Y-doped polar orthorhombic HfO2 (Pca2₁) with Y on 18.8% of cation sites and charge-compensating vacancies on 4.69% of O sites (stress-free, one quasi-random Hf26Y6O61 cell) was studied in r2SCAN+rVV10 (remark: the polar phase is strongly distorted), where its average low-frequency dielectric constant at constant strain equals 24.3, its static dielectric constant along the long a axis at fixed strain equals 20.6, its static dielectric constant along b at fixed strain equals 23.3 and its static k value along the polar c axis at fixed strain equals 29.1.
the polar dissociation of an isolated W(O)H molecule to WO⁺ and H⁻ by electron impact was studied in PBE0-D3(BJ)//ωB97X-D3(BJ) (remark: not checked against measurements), where its thermochemical threshold at 0 K equals 10.02 eV.
Within r2SCAN+rVV10, AlMe2Cl adsorbate on pristine InAs(110) (coverage 0.64 per nm², intact) (remark: this method missed its lab check) is found to have an adsorption energy relative to ½ [AlMe2Cl]2 of -0.92 eV.
A substitutional Cr impurity at the Si site in β-Si3N4 (space group P63/m, hexagonal) (charge 0, spin 1, about Cs symmetry, nucleus: Cr with 4 N at 1.79 to 1.84 Å, part of the defect and with the most spin) was studied in DD-PBE0 on HSE06 geometries (remark: transition-metal guests' couplings missed their lab check; the orbital term is left out, and may be large), where its isotropic component of the chromium-53 hyperfine tensor equals 20.5 MHz and its chromium-53 anisotropic hyperfine coupling T (A∥ = a_iso + 2T) equals 4.96 MHz.
Within PBEsol on r2SCAN geometries, Si migration by the vacancy mechanism in TiAlN2 (space group I41/amd) (an ordered alloy, on N's site, paired with a vacancy of N) (remark: the same calculation in r2SCAN missed its lab check) is found to have an activation energy of diffusion at a fixed vacancy concentration of 2.47 eV.
Within rev-vdW-DF2, the band of the symmetric Si-C stretch of CH3 bonded to Si (mixed with the skeletal bend at Al bonded to four N; one mode per cell) at the reacting site after the step SiMe3(NMe2) → SiMe3* + NMe2* on bare AlN(10-10) (0.9 nm² cell) (remark: not checked against measurements; the product may have lower forms) is found to have an absolute IR intensity A per cell (E-field perpendicular to the surface) of 7.7 km/mol.
Within transition-state theory on ωB97M-V//r2SCAN+rVV10 with a CCSD(T) cluster correction, the etch step (*Ge)SiF3 + HF(g) → *GeH + SiF4(g) (HF breaking the last Si-Ge back bond; once the site has reacted with 2 HF) on Si0.5Ge0.5(100)-(2×1) with its dimer atoms each bearing one H (at a site where one Si atom starts bonded to F at 1.58, F at 1.59, F at 1.59, Ge at 2.37 Å, 1.22 nm² cell) (remark: r2SCAN+rVV10 missed its lab check on barriers; one random arrangement of the alloy) is found to have a lg(r/s⁻¹) per free surface site at 25 °C, starting from the gas at a pressure of 1 Torr of -21.8, a lg(r/s⁻¹) per free surface site at 250 °C, starting from the gas at a pressure of 1 Torr of -11.4, a lg(r/s⁻¹) per free surface site at 600 °C, starting from the gas at a pressure of 1 Torr of -5.7, a log10 of the surface reaction rate constant in s⁻¹ at 25 °C, from the adsorbed state of -16.1 and a log10 of the surface reaction rate constant in s⁻¹ at 250 °C, from the adsorbed state of -4.2.
Within binary-encounter-Bethe (BEB) theory on Hartree-Fock orbitals with an ωB97M-V threshold, gaseous CrOF (name: fluorooxochromium) (remark: not checked against measurements; its ionization threshold is unsure; Hartree-Fock's electronic state may differ from DFT's) is found to have a Maxwellian-averaged ionization rate coefficient at an electron temperature of 2 eV of 5.5e-17 m³/s, a Maxwellian-averaged ionization rate coefficient at an electron temperature of 3 eV of 5.1e-16 m³/s, a Maxwellian-averaged ionization rate coefficient at an electron temperature of 5 eV of 4e-15 m³/s and a Maxwellian-averaged ionization rate coefficient at an electron temperature of 10 eV of 2.6e-14 m³/s.
Within HISS, an N dangling bond (back-bonded to two Ga and one Al) near the Al2O3/Al0.25Ga0.75N(0001) interface (1.1 Å into the Al0.25Ga0.75N from interface 2, the N face, (000-1), of Al0.25Ga0.75N against Al2O3, total charge +1, reaction: among the atoms of N-H + H on an anion, a step that breaks N-H and O-H and forms N-H and O-H) (remark: one path at one site in one model; a more direct path may be much lower; more than one step, with one saddle converged; not checked against measurements) is found to have an energy of the transition structure minus the summed energies of a lone neutral dangling bond, a gas-phase H2 molecule and a hole at the Al0.25Ga0.75N VB maximum of -3.28 eV.
Diethylzinc adsorbed on a full inhibitor layer of (dimethylamino)trimethylsilane (bound by SiMe3(NMe2) + H* → SiC3H9* + C2H7N; 2.8 per nm²), less one molecule per cell, on amorphous SiO2 with 4.1 OH per nm² (1.45 nm² cell) was studied in transition-state theory on rev-vdW-DF2//r2SCAN+rVV10 (remark: not checked against measurements; one patch of a glass that a learned potential made; the slab has a lower form; with estimated vibrations), where its Arrhenius E_a for molecular desorption at 250 °C equals 0.51 eV, its log10 of the first-order rate constant for molecular desorption in s⁻¹ at 150 °C equals 10.9, its log10 of the first-order rate constant for molecular desorption in s⁻¹ at 250 °C equals 12.1 and its log10 of the first-order rate constant for molecular desorption in s⁻¹ at 350 °C equals 12.9.
bcc Mo(110) with an ordered adlayer of one H atom per primitive surface cell (primitive surface cell) was studied in LAK + Boltzmann transport (remark: the same calculation in r2SCAN missed its lab check; the layer's order was imposed; the layer has no moiré or disorder to scatter from), where its drift-momentum loss fraction 1 − p on electron scattering (specular = 0) equals 0.090, its one surface's contribution to (ρ − ρ_0)d in a thick film, averaged over all current directions equals 0.98 μΩ cm nm, its Δρ·d per surface, thick-film limit, I ∥ [001] equals 1.03 μΩ cm nm and its Δρ·d per surface, thick-film limit, I ∥ [1-10] equals 0.94 μΩ cm nm.
The etch step (*Si)SiCl3 → *SiCl + SiCl2(g) (SiCl2 leaving; once the site has reacted with 2 HCl) on Si(111) capped by a monolayer of Cl, one on each topmost Si (1.15 nm² cell) was studied in rev-vdW-DF2//r2SCAN+rVV10 (remark: r2SCAN+rVV10 missed its lab check on barriers; includes the strain of a crowded layer), where its activation energy equals 0.28 eV.